Simulation summary

amorphous In-Zn oxide (In:Zn = 1:1), O atom (bonded to 1 In and 3 Zn; 3.10 Å from the defect) at an O vacancy with one H 2.3 Å away (charge -1; as H on metal; the missing O was bonded to 1 In and 3 Zn; the metals nearest to the vacant site are In at 1.5 Å, Zn at 1.7 Å, Zn at 1.9 Å, Zn at 2.4 Å and Zn at 3.4 Å) by r²SCAN (remark: not checked against measurements; a learned potential made the glass; it may ionize in a larger cell; metals trap two of the electrons, and in HSE06 such forms are almost never as stable as charge +1; without the cell's charged background, about 0.2 eV higher per unit of positive charge; with the core hole its sign may differ) -> initial-state O 1s binding-energy shift (relative to its element's mean in the defect-free film) 0.32 eV, initial-state O 1s binding-energy shift (relative to the same atom without the defect) 0.28 eV
amorphous In-Zn oxide (In:Zn = 1:2), O atom (bonded to 2 In and 2 Zn; 3.50 Å from the defect) at an O vacancy (charge +2; the missing O was bonded to 1 In and 3 Zn; nearest metals Zn at 1.9 Å, Zn at 2.3 Å, In at 2.3 Å, Zn at 2.6 Å and Zn at 2.9 Å) by r²SCAN (remark: not checked against measurements; a learned potential made the glass; without the cell's charged background, about 0.2 eV higher per unit of positive charge; with the core hole its sign may differ) -> initial-state O 1s binding-energy shift (relative to its element's mean in the defect-free film) 0.05 eV, initial-state O 1s binding-energy shift (relative to the same atom without the defect) -0.08 eV
amorphous In-Zn mixed oxide with a molar In-to-Zn ratio of 1:3, O atom (bonded to 1 In and 3 Zn; to 2 In and 2 Zn without the defect; 3.20 Å from the defect) at an O vacancy holding one H (charge +1; as H on metal; the missing O was bonded to 1 In and 3 Zn; nearest metals Zn at 2.0 Å, Zn at 2.1 Å, In at 2.4 Å, Zn at 2.8 Å and Zn at 3.4 Å) by r²SCAN (remark: not checked against measurements; a learned potential made the glass; without the cell's charged background, about 0.2 eV higher per unit of positive charge; with the core hole its sign may differ) -> initial-state O 1s binding-energy shift (relative to its element's mean in the defect-free film) 0.07 eV, initial-state O 1s binding-energy shift (relative to the same atom without the defect) 0.20 eV
amorphous In-Ga mixed oxide with a molar In-to-Ga ratio of 1:5, O atom (bonded to 1 In and 2 Ga; 3.52 Å from the defect) at interstitial H (charge -1; as H on metal; nearest metals Ga at 1.5 Å, Ga at 2.6 Å, Ga at 2.7 Å, In at 2.8 Å and Ga at 3.1 Å) by r²SCAN (remark: not checked against measurements; a learned potential made the glass; usually not the lowest form at this charge; includes a lasting rearrangement of the glass; without the cell's charged background, about 0.2 eV higher per unit of positive charge; with the core hole its sign may differ) -> initial-state O 1s binding-energy shift (relative to its element's mean in the defect-free film) -0.46 eV, initial-state O 1s binding-energy shift (relative to the same atom without the defect) 0.19 eV
amorphous indium gallium zinc oxide with an atomic ratio of In:Ga:Zn = 10:1:1, O atom (bonded to 4 In; 2.81 Å from the defect) at an O vacancy (charge +2; the missing O was bonded to 2 In and 1 Ga; nearest metals Ga at 2.1 Å, In at 2.4 Å, In at 2.4 Å, Zn at 2.9 Å and In at 3.5 Å) by r²SCAN (remark: not checked against measurements; a learned potential made the glass; without the cell's charged background, about 0.2 eV higher per unit of positive charge; with the core hole its sign may differ) -> initial-state O 1s binding-energy shift (relative to its element's mean in the defect-free film) -0.22 eV, initial-state O 1s binding-energy shift (relative to the same atom without the defect) 0.13 eV
amorphous In-Ga-Zn oxide (In:Ga:Zn = 2:3:1), O atom (bonded to 2 Ga and 1 Zn; 2.01 Å from the defect) at interstitial H (charge +1; as a hydroxyl; nearest metals Zn at 2.3 Å, Ga at 2.6 Å, In at 2.6 Å, In at 2.7 Å and Ga at 2.9 Å) by r²SCAN (remark: not checked against measurements; a learned potential made the glass; without the cell's charged background, about 0.2 eV higher per unit of positive charge; with the core hole its sign may differ) -> initial-state O 1s binding-energy shift (relative to its element's mean in the defect-free film) 0.32 eV, initial-state O 1s binding-energy shift (relative to the same atom without the defect) 0.13 eV
amorphous Ga-Zn mixed oxide with a molar Ga-to-Zn ratio of 5:1, O atom (bonded to 3 Ga and 1 Zn; 3.23 Å from the defect) at interstitial H (charge +1; as a hydroxyl; nearest metals Ga at 2.3 Å, Ga at 2.8 Å, Ga at 2.9 Å, Zn at 2.9 Å and Ga at 3.1 Å) by r²SCAN (remark: not checked against measurements; a learned potential made the glass; without the cell's charged background, about 0.2 eV higher per unit of positive charge; with the core hole its sign may differ) -> initial-state O 1s binding-energy shift (relative to its element's mean in the defect-free film) 0.07 eV, initial-state O 1s binding-energy shift (relative to the same atom without the defect) -0.05 eV
amorphous indium gallium zinc oxide with an atomic ratio of In:Ga:Zn = 3:2:1, O atom (neighbours In at 2.18 Å (which has 5 O), In at 2.26 Å (6 O), In at 2.28 Å (6 O), In at 2.32 Å (5 O); 2.53 Å from the defect) at an O vacancy (charge +2; the missing O was bonded to 4 In; nearest metals In at 2.3 Å, In at 2.4 Å, In at 2.6 Å, In at 2.7 Å and Ga at 3.3 Å) by r²SCAN (remark: not checked against measurements; a learned potential made the glass; the structure isn't a minimum in HSE06; without the cell's charged background, about 0.2 eV higher per unit of positive charge; with the core hole its sign may differ) -> initial-state O 1s binding-energy shift (relative to its element's mean in the defect-free film) 0.17 eV, initial-state O 1s binding-energy shift (relative to the same atom without the defect) 0.41 eV